First-principles data

formula; space group; system; theory; remark; result
slab model of the tetragonal ZrO₂ (100) surface (P42/nmc, free-standing, 8 cation layers); -; both surfaces with 3 × (2 F in place of one O) per 37 Å² cell each, indexed to a 3.6 Å × 3.6 Å × 5.2 Å cell; LDA on r2SCAN+rVV10 geometries; "not checked against measurements; it may have no barrier to the lower form; rough, as the bare film leaves this phase; only metastable"; energy change from the bare film (per O replaced by 2 F, taking up HF and giving off H2O, negative if favorable) -1.784 eV
gas-phase reaction Sn(iPr-fmd)2 → Sn(iPr-fmd) + iPr-fmd; -; iPr-fmd: N,N'-diisopropylformamidinato; PBE0-D3(BJ); -; "shortest Sn-N distance to the leaving ligand in the reactant 2.188 Å; longest Sn-N distance to the leaving ligand in the reactant 2.451 Å; total Wiberg-Mayer bond order to the leaving ligand 0.92; Bader charge on the leaving ligand in the reactant -0.62 e; electronic dissociation energy to unrelaxed fragments 340 kJ/mol"
reaction Cu(acac)2* + O* → Cu(acac)* + CH3C(O)2CHC(CH3)O* on Cu(111); -; acac: acetylacetonate; rev-vdW-DF2; "the saddle is only one stage's, and another may be higher; DFT didn't follow the whole path"; "Cu-O distance in the transition state (breaking bond) 2.85 Å; C-O distance in the transition state (forming bond) 1.44 Å; magnitude of the transition state's imaginary frequency (rigid slab) 39 cm-1; net Bader charge on the adsorbate in the transition state -1.72 e; zero-point correction to the forward barrier 0.00 eV"
adsorbate-free m-HfO₂(1̄11); -; ligand transfer O* + Hacac → O-H* + acac*, which hands acac to a top Hf atom (originally bonded to 6 O), cell area 1.31 nm²; rev-vdW-DF2//r2SCAN+rVV10; not checked against measurements; "adsorption energy before reaction (negative if bound) -1.45 eV; reaction energy (from the separated reactants to the product) -2.15 eV; reaction energy (from the separated reactants to the product, in the surface's lowest form found) -2.39 eV"
an adlayer of IrCp on Ir(111); -; 1.03 nm² cell; optB88-vdW//rev-vdW-DF2; "not checked against measurements; a forced packing, past saturation"; mean formation energy per adsorbate (4.8 per nm², against Ir(s), CH4(g) and H2(g)) 5.81 eV
gas-phase ion-pair dissociation e⁻ + MgFCl → MgCl⁺ + F⁻ + e⁻; -; -; r2SCAN-D4//ωB97X-D3(BJ); not checked against measurements; thermochemical threshold energy at 0 K 10.36 eV
nickel-doped tetragonal HfO₂ (space group P42/nmc) with Ni on 3.12% of its cation sites and compensating vacancies on 1.56% of its O sites; -; unstressed, disorder represented by a single Hf₃₁NiO₆₃ quasirandom cell; HSE06 hybrid DFT; "not checked against measurements; the tetragonal cell is distorted, and is tetragonal only on average; the cell is held, and may deform if free"; mean optical permittivity 4.41
iPr-dad adsorbed on Si-terminated NiSi2(111); -; iPr-dad: 1,4-diisopropyl-1,4-diazabutadiene; detailed balance with unit sticking on RPBE//rev-vdW-DF2; the same calculation in rev-vdW-DF2 missed its lab check on binding energies; "log10 of the desorption rate constant in s⁻¹ (200 °C) 10.7; log10 of the desorption rate constant in s⁻¹ (300 °C) 12.1; log10 of the desorption rate constant in s⁻¹ (400 °C) 13.1"
a-InGaZnO₄ model prepared by cooling at 270 K/ps; -; "O atom (of a hydroxyl; neighbours In at 2.15 Å (which has 5 O), In at 2.19 Å (6 O); H at 0.972 Å; 0.97 Å from the defect) at interstitial H (charge +1; as a hydroxyl; nearest metals Zn at 2.6 Å, In at 2.6 Å, In at 2.7 Å, Ga at 3.4 Å and Ga at 3.4 Å)"; LAK on r2SCAN geometries; "such values missed their lab check; a learned potential made the glass"; "quadrupole coupling C_Q of ¹⁷O -6.45 MHz; field-gradient asymmetry η 0.35"
non-crystalline In–Ga–Zn oxide with [In]:[Ga]:[Zn] = 1:2:1; -; "Ga atom (bonded to 4 O; 3.03 Å from the defect) at an O vacancy holding two H (charge +2; as one H on metal and a hydroxyl; the missing O was bonded to 1 In, 2 Ga and 1 Zn; nearest metals Zn at 1.8 Å, In at 2.0 Å, Ga at 2.4 Å, Ga at 2.8 Å and Ga at 3.2 Å)"; r2SCAN meta-GGA; "not checked against measurements; a learned potential made the glass; includes a lasting rearrangement of the glass; without the cell's charged background, about 0.2 eV higher per unit of positive charge; with the core hole its sign may differ"; "initial-state Ga 1s binding-energy shift (relative to its element's mean in the defect-free film) -0.12 eV; initial-state Ga 1s binding-energy shift (relative to the same atom without the defect) 0.07 eV"
non-crystalline In–Ga–Zn oxide with [In]:[Ga]:[Zn] = 2:1:1; -; "O atom (bonded to 2 In and 2 Ga; to 1 In and 2 Ga without the defect; 2.58 Å from the defect) at interstitial H (charge -1; as H on metal; nearest metals Ga at 1.8 Å, In at 2.1 Å, Zn at 2.6 Å, Zn at 2.7 Å and In at 3.0 Å)"; HSE06 on r2SCAN geometries; "such values missed their lab check; a learned potential made the glass; usually not the lowest form at this charge"; quadrupole coupling C_Q of ¹⁷O 4.44 MHz
surface decomposition of SiH₃Cl* to SiH₂Cl* + H* on the Si termination of tetragonal-phase WSi₂(112); -; -; harmonic transition-state theory on r2SCAN+rVV10//rev-vdW-DF2; "the same calculation in rev-vdW-DF2 missed its lab check on barriers; the saddle is mainly another motion than the bond's breaking"; "log10 of the forward rate constant in s⁻¹ (200 °C) 8.6; log10 of the forward rate constant in s⁻¹ (300 °C) 9.1; log10 of the forward rate constant in s⁻¹ (400 °C) 9.4; log10 of the backward rate constant in s⁻¹ (300 °C, per site at unit coverages) -1.9; log10 of the reaction probability per collision from the gas (300 °C) -3.1"
α-cristobalite SiO2(101) with 4.9 single silanols per nm²; -; "C atom (in C2H7HfO3Zn; bonded to 2 H, C and Zn) of the adsorbed product of the step Hf-O-H* + ZnEt2 → Hf-O-ZnEt* + C2H6 (earlier: HfCl4 binds at O-H and loses Cl as HCl, then H2O replaces the grafted group's Cl with OH, releasing HCl (three times)), coverage 0.61 per nm²"; r2SCAN+rVV10; the product may have lower forms; "bond length C-H 1.09 Å; bond length C-C 1.53 Å; bond length C-Zn 1.92 Å; height above the adsorbate-free surface's top heavy atom 2.4 Å"
α-Al2O3; R-3c; N on O's site next to interstitial H, charge +1, spin 1/2, about C1 symmetry, nucleus: O with 4 Al at 1.87 to 1.99 Å, 2.55 Å from the atom with the most spin; r2SCAN on HSE06 geometries; -; "quadrupole coupling eQVzz/h of ¹⁷O 2.61 MHz; net spin on the atom (in its Voronoi cell) 0.086 electrons"
wurtzite-type ZnO with strontium substituted on 16.7% of the cation sites; -; σ = 0, Zn₄₀Sr₈O₄₈ SQS (one configuration), lowest path found for P reversal of 48 f.u., no constraint on the path; r2SCAN+rVV10; not checked against measurements; switching barrier 41.3 meV per formula unit
formation of MoH(BH₂O)Cl₄ from MoOCl₄ and BH₃ via gas-phase addition; -; -; transition-state theory with Eckart tunneling on r2SCAN-D4//ωB97X-D3(BJ); "not checked against measurements; one step's saddle wasn't found in DFT; may be far slower at low pressure"; "log10 of the rate constant in cm³ molecule⁻¹ s⁻¹ (100 °C, high-pressure limit) -12.7; log10 of the rate constant in cm³ molecule⁻¹ s⁻¹ (200 °C, high-pressure limit) -12.8; log10 of the rate constant in cm³ molecule⁻¹ s⁻¹ (300 °C, high-pressure limit) -12.7; log10 of the rate constant in cm³ molecule⁻¹ s⁻¹ (400 °C, high-pressure limit) -12.7"
ordered Hf₀.₅Zr₀.₅O₂; No. 7; F–vacancy defect pair (FO–VHf), polar orthorhombic polymorph, (001) planes occupied alternately by hafnium and zirconium, defect of net charge -3 at the oxygen position 2.04 to 2.13 Å from 2 Hf and 2.17 Å from 1 Zr; r2SCAN meta-GGA; -; "Bader charge of O (one atom 2.3 Å from the defect's centre) -1.24 e; Bader charge of O (one atom 2.6 Å from the defect's centre) -1.26 e; Bader charge of O (mean over 2 atoms 2.8 Å from the defect's centre) -1.25 e; Bader charge of Zr (one atom 2.9 Å from the defect's centre) 2.67 e; Bader charge of O (one atom 2.9 Å from the defect's centre) -1.32 e; Bader charge of Hf (one atom 2.9 Å from the defect's centre) 2.66 e"
reaction cyclo[CH(SiH)CHCHCHCH]* → cyclo[CH(Si)CHCHCHCH]* + H* on Si-terminated TaSi₂(101̄2); -; -; harmonic transition-state theory on r2SCAN+rVV10//rev-vdW-DF2; the same calculation in rev-vdW-DF2 missed its lab check on barriers; "log10 of the forward rate constant in s⁻¹ (200 °C) 13.0; log10 of the forward rate constant in s⁻¹ (300 °C) 13.0; log10 of the forward rate constant in s⁻¹ (400 °C) 13.0; log10 of the backward rate constant in s⁻¹ (300 °C, per site at unit coverages) 10.4"
Ru(0001) (clean surface); -; "(1-ethyl-1,4-cyclohexadiene)(ethylbenzene)ruthenium adsorbed on a full inhibitor layer of ethanol (bound by EtOH → C2H5O* + ½ H2; 5.7 per nm²), supercell area of 1.57 nm²"; transition-state theory on optB88-vdW//r2SCAN+rVV10; "not checked against measurements; with estimated vibrations"; "Arrhenius activation energy of molecular desorption (250 °C) 0.86 eV; log10 of the rate constant of molecular desorption in s⁻¹ (150 °C) 8.8; log10 of the rate constant of molecular desorption in s⁻¹ (250 °C) 10.8; log10 of the rate constant of molecular desorption in s⁻¹ (350 °C) 12.1"
gas-phase reaction W(NEt2)5 → W(NEt2)4 + NEt2; -; -; a collision-limit estimate on r2SCAN-D4//PBE0-D3(BJ); not checked against measurements; "log10 of an upper bound on the high-pressure rate constant in s⁻¹ (200 °C) 4.0; log10 of an upper bound on the high-pressure rate constant in s⁻¹ (300 °C) 7.0; log10 of an upper bound on the high-pressure rate constant in s⁻¹ (400 °C) 9.1"
bare Mo(110) slab; -; "Cl atom (bonded to 3 Mo of the surface; one of 2 alike) of reacted SiH2Cl2 (split into SiH2 (on Mo) and 2 × Cl (on Mo)), adsorbate coverage of 0.89 per nm²"; r2SCAN on r2SCAN+rVV10 geometries; other products may be lower; "Bader charge of Cl (ground state) -0.63 e; Bader charge of Cl (with the core hole, counting its charge) -0.12 e; adsorbate's gain of Bader electrons with the core hole (which overstates the charge transfer) 0.55"
Si₂N₂O with an amorphous structure; -; reaction Si-N + NH3 → Si-NH2 + H-N of one molecule with one Si-N bond, lowest among the bonds of this kind examined; r2SCAN+rVV10; "this method missed its lab check on reaction energies; a learned potential made the glass"; reaction energy (from the free gas and the empty glass, negative if favourable) -1.15 eV
HfO₂ on (001)-oriented Ge; -; "Ge atom (bonded to 2 O at 1.76 to 1.82 Å and 2 Ge at 2.41 to 2.52 Å; 0.5 Å into the Ge from the interface) in a stack"; PBEsol ΔSCF on HSE06 geometries; "atoms' shifts narrowly missed their lab check; one small model of the interface"; "core-level Ge 2p binding-energy shift (relative to the mean line inside the Ge) 0.73 eV; initial-state part of the Ge 2p shift (relative to the mean line inside the Ge) 0.18 eV; final-state (screening) part of the Ge 2p shift (relative to the mean line inside the Ge) 0.55 eV"
N-Si2 dangling bond near the polar GaN/Si₃N₄ interfaces; -; 2.4 Å into the amorphous Si3N4 from interface 2, the N face, (000-1), of GaN against Si3N4, total charge +1, reaction: N-H + H on an anion → bare N + H2; HISS; "one path at one site in one model; the atom ends bonded to another, not bare; not checked against measurements"; "reverse barrier 1.26 eV; reaction energy (final less initial state) 2.16 eV"